Computed values

| Crystal | Symmetry | Theory | N(E) within ~0.4 eV of EF [states/eV per atom] |
|---|---|---|---|
| Ge1 Se1 | P63/mmc, hexagonal | optPBE-vdW | 0.203 |